amorphous InGaZnO4 of low density (5.24 g/cm³), In atom (neighbours O at 2.09, 2.12, 2.20, 2.22 and 2.44 Å; nearest metal In at 3.17 Å; 4.61 Å from the defect) at an O vacancy holding one H (charge 0; as H on metal; the missing O was bonded to 2 Ga and 1 Zn; nearest metals Zn at 1.8 Å, Ga at 2.0 Å, Ga at 2.8 Å, Ga at 3.7 Å and Ga at 4.0 Å) by r²SCAN (remark: not checked against measurements; a learned potential made the glass; this method's Ga and In couplings were 30 to 70% too small in two measured radicals; the isotropic part lacks core polarization; this form is never the stable one in HSE06) => isotropic ¹¹⁵In HFCC 55.0 MHz, smallest-magnitude eigenvalue of the In-115 hyperfine matrix 54.7 MHz, second-strongest principal hyperfine coupling to the indium-115 nucleus 54.8 MHz, ¹¹⁵In hyperfine interaction along the principal axis of strongest coupling 55.5 MHz
amorphous indium-zinc oxide (2:1 In:Zn), In atom (neighbours O at 2.02, 2.10 and 2.30 Å; H at 1.90 Å; nearest metal In at 3.06 Å; 1.77 Å from the defect) at an O vacancy holding one H (charge 0; as H on metal; the missing O was bonded to 3 In; nearest metals In at 1.8 Å, In at 2.3 Å, In at 2.3 Å, Zn at 3.1 Å and In at 3.5 Å) by HSE06 on r2SCAN geometries (remark: not checked against measurements; a learned potential made the glass; it may ionize in a larger cell; this method's Ga and In couplings were 30 to 70% too small in two measured radicals; the isotropic part lacks core polarization; this form is never the stable one in HSE06) => isotropic ¹¹⁵In HFCC 789 MHz, smallest-magnitude eigenvalue of the In-115 hyperfine matrix 721 MHz, second-strongest principal hyperfine coupling to the indium-115 nucleus 731 MHz, ¹¹⁵In hyperfine interaction along the principal axis of strongest coupling 915 MHz
amorphous indium-gallium oxide (1:1 In:Ga), In atom (neighbours O at 2.06, 2.08, 2.15, 2.24, 2.40 and 2.56 Å; nearest metal Ga at 3.06 Å; 5.25 Å from the defect) at an O vacancy holding one H (charge 0; as H on metal; the missing O was bonded to 3 In and 1 Ga; nearest metals Ga at 2.1 Å, In at 2.5 Å, In at 2.7 Å, In at 3.2 Å and In at 3.2 Å) by r²SCAN (remark: not checked against measurements; a learned potential made the glass; this method's Ga and In couplings were 30 to 70% too small in two measured radicals; the isotropic part lacks core polarization; this form is never the stable one in HSE06) => isotropic ¹¹⁵In HFCC 46.8 MHz, smallest-magnitude eigenvalue of the In-115 hyperfine matrix 43.0 MHz, second-strongest principal hyperfine coupling to the indium-115 nucleus 43.4 MHz, ¹¹⁵In hyperfine interaction along the principal axis of strongest coupling 54.1 MHz
non-crystalline In–Ga–Zn oxide with [In]:[Ga]:[Zn] = 1:2:1, In atom (neighbours O at 2.04, 2.05, 2.24, 2.28 and 2.56 Å; H at 1.97 Å; nearest metal Zn at 3.03 Å; 1.97 Å from the defect) at an O vacancy holding one H (charge 0; as H on metal; the missing O was bonded to 1 In, 2 Ga and 1 Zn; nearest metals Ga at 1.8 Å, In at 1.9 Å, Zn at 2.6 Å, Ga at 2.6 Å and In at 3.6 Å) by LAK on r2SCAN geometries (remark: not checked against measurements; a learned potential made the glass; the isotropic part lacks core polarization; this form is never the stable one in HSE06) => isotropic ¹¹⁵In HFCC 75.1 MHz, smallest-magnitude eigenvalue of the In-115 hyperfine matrix 63.0 MHz, second-strongest principal hyperfine coupling to the indium-115 nucleus 64.8 MHz, ¹¹⁵In hyperfine interaction along the principal axis of strongest coupling 97.6 MHz
amorphous indium-zinc oxide (1:1 In:Zn), In atom (neighbours O at 2.09, 2.09, 2.11, 2.20 and 2.26 Å; nearest metal Zn at 3.21 Å; 4.7 Å from the defect) at an O vacancy holding one H (charge 0; as H on metal; the missing O was bonded to 3 In; nearest metals In at 2.0 Å, In at 2.3 Å, Zn at 2.8 Å, In at 2.8 Å and Zn at 3.2 Å) by LAK on r2SCAN geometries (remark: not checked against measurements; a learned potential made the glass; it may ionize in a larger cell; the isotropic part lacks core polarization; this form is never the stable one in HSE06) => isotropic ¹¹⁵In HFCC 62.1 MHz, smallest-magnitude eigenvalue of the In-115 hyperfine matrix 60.1 MHz, second-strongest principal hyperfine coupling to the indium-115 nucleus 60.2 MHz, ¹¹⁵In hyperfine interaction along the principal axis of strongest coupling 65.9 MHz
amorphous In-Ga-Zn oxide (In:Ga:Zn = 3:2:1), In atom (neighbours O at 2.07, 2.12, 2.15 and 2.20 Å; nearest metal Ga at 2.94 Å; 1.98 Å from the defect) with the most spin in its sphere at an O vacancy with one H 2.8 Å away (charge 0; as H on metal; the missing O was bonded to 1 In, 1 Ga and 2 Zn; the metals nearest to the vacant site are Ga at 2.0 Å, In at 2.0 Å, Zn at 2.2 Å, Zn at 2.5 Å and In at 3.6 Å) by LAK on r2SCAN geometries (remark: not checked against measurements; a learned potential made the glass; it may ionize in a larger cell; the isotropic part lacks core polarization; this form is never the stable one in HSE06) => isotropic ¹¹⁵In HFCC 2007 MHz, smallest-magnitude eigenvalue of the In-115 hyperfine matrix 1946 MHz, second-strongest principal hyperfine coupling to the indium-115 nucleus 1951 MHz, ¹¹⁵In hyperfine interaction along the principal axis of strongest coupling 2125 MHz
amorphous indium-gallium oxide (3:1 In:Ga), In atom (neighbours O at 2.17, 2.24, 2.24, 2.24 and 2.31 Å; nearest metal Ga at 2.96 Å; 1.95 Å from the defect) with the most spin in its sphere at an O vacancy with one H 3.2 Å away (charge 0; as H on metal; the missing O was bonded to 4 In; the metals nearest to the vacant site are In at 1.9 Å, In at 2.0 Å, In at 2.4 Å, In at 3.8 Å and In at 3.8 Å) by r²SCAN (remark: not checked against measurements; a learned potential made the glass; it may ionize in a larger cell; this method's Ga and In couplings were 30 to 70% too small in two measured radicals; the isotropic part lacks core polarization; this form is never the stable one in HSE06) => isotropic ¹¹⁵In HFCC 3933 MHz, smallest-magnitude eigenvalue of the In-115 hyperfine matrix 3871 MHz, second-strongest principal hyperfine coupling to the indium-115 nucleus 3873 MHz, ¹¹⁵In hyperfine interaction along the principal axis of strongest coupling 4055 MHz
non-crystalline In–Ga–Zn oxide with [In]:[Ga]:[Zn] = 1:4:1, In atom (neighbours O at 2.14, 2.14, 2.20, 2.22 and 2.31 Å; nearest metal Zn at 3.06 Å; 2.12 Å from the defect) at an O vacancy with one H 4.3 Å away (charge 0; as H on metal; the missing O was bonded to 3 Ga; the metals nearest to the vacant site are Ga at 1.7 Å, Zn at 2.0 Å, In at 2.1 Å, Ga at 3.1 Å and Zn at 3.4 Å) by LAK on r2SCAN geometries (remark: not checked against measurements; a learned potential made the glass; the isotropic part lacks core polarization; this form is never the stable one in HSE06) => isotropic ¹¹⁵In HFCC 792 MHz, smallest-magnitude eigenvalue of the In-115 hyperfine matrix 751 MHz, second-strongest principal hyperfine coupling to the indium-115 nucleus 752 MHz, ¹¹⁵In hyperfine interaction along the principal axis of strongest coupling 873 MHz